With PBEsol, we obtain for YO2 in P42/mnm an energy of formation of -2.59 eV per atom.

Calculations on Mo4Fe in I4/m with r²SCAN yield a density of 9.706 g/cm³, a mean distance to the nearest neighbour of 2.664 Å, a lattice constant a of 6.922 Å, a lattice constant c of 3.139 Å and a mean distance from the Mo site to its 14 nearest neighbours of 2.873 Å.

With r²SCAN, we obtain for MoSbO5 in C2/c (at 4 GPa) a volume of 11.8 Å³ per atom.

With MS-PBEl, we obtain for the Lu-Li-Sn compound LuLiSn2 in P4/nmm (remark: doubtful: it includes the strain energy of another functional's geometry) an energy of formation of -0.45 eV per atom.

With HSE06, we obtain for L12 Pd3Ti (+2.4% biaxial strain in the (111) plane) a calculated band gap of 0.00 eV.

Calculations on ordered Sc0.25Al0.75N in R3m (on the lattice of GaAl3N4) with PBEsol yield an elastic constant C11 of 360.8 GPa, an elastic constant C12 of 176.3 GPa, an elastic constant C13 of 138.3 GPa, an elastic constant C33 of 449.7 GPa and an elastic constant C44 of -8.97 GPa.

With BEEF-vdW, we obtain for Mo3TaC2N2 in R-3m (remark: doubtful: it includes the strain energy of another functional's geometry) an energy of formation of -0.14 eV per atom.

With PBEsol, we obtain for lanthanum chloride in P6_3/mmc a volume of 23.5 Å³ per atom.

With PBEsol, we obtain for the Fe-Co-Pd-Ni compound Fe4CoPd2Ni in I4/mmm a density of states within about 0.2 eV of the Fermi level of 0.786 states/eV per atom, a spin polarisation near the Fermi level of -58.78 %, a largest spin moment on one atom of 2.727 μB, a magnetocrystalline anisotropy (positive for an easy axis) of 0.004 meV/atom, a magnetocrystalline anisotropy per volume (positive for an easy axis) of 0.056 MJ/m³ and an orbital moment of the most magnetic element of 0.057 μB.

Calculations on the Hf-Pt-Cu compound Hf2Pt3Cu3 in Pmmm with PBEsol yield a volume of 15.0 Å³ per atom.

With N12, we obtain for Sr2Pt4AgAs3 in P-4m2 (on the lattice of Sr2Pt4AgSb3) (remark: doubtful) a density of states within about 0.2 eV of the Fermi level of 0.553 states/eV per atom.

Calculations on 2H-CuYO2 (+2.4% biaxial strain in the (10-10) plane, other dimensions held) with MVS (remark: doubtful) yield a hole mass (harmonic mean over directions) of 1.977 m_e.

Calculations on Hg5Sn2S7 in C2/m (at 2 GPa) with HSEsol yield a calculated band gap of 0.00 eV.

With MACE-MPA-0 (machine-learned potential), we obtain for Sc4AsS4 in I4/m an energy of formation of -1.77 eV per atom.

Calculations on the Nd-Ni-Cu compound NdNi4Cu in Cmmm (-0.75% biaxial strain in the (001) plane) with PET-OMat-S (machine-learned potential) yield a volume of 14.1 Å³ per atom.

Calculations on TiVPtS6 in Cm with r2SCAN+D3(BJ) yield a density of 4.818 g/cm³, a mean distance to the nearest neighbour of 2.345 Å, a lattice constant a of 12.84 Å, a lattice constant b of 3.396 Å, a lattice constant c of 8.030 Å and a β of the conventional cell of 106.9 °.